DFT results

Within DFT-HSE06, Cu1 Fe1 O3 (R$\bar{3}$) is found to have a theoretical VBM–CBM gap of 1.52 eV.